Computed values

compound; system; method; nearest-neighbour Co–N distance, charge state +3 [Å]; displacement of Co from the lattice site in charge state +3 [Å]; nearest-neighbour Co–N distance, charge state +2 [Å]; displacement of Co from the lattice site in charge state +2 [Å]; nearest-neighbour Co–N distance, charge state -3 [Å]; displacement of Co from the lattice site in charge state -3 [Å]
orthorhombic tritantalum pentanitride; substitutional Co on the Ta site (CoTa), at the 4c position, 6 × N at ⟨d⟩ = 2.08 Å; DFT-r2SCAN; 1.96; 0.32; 1.77; 0.58; 1.99; 0.12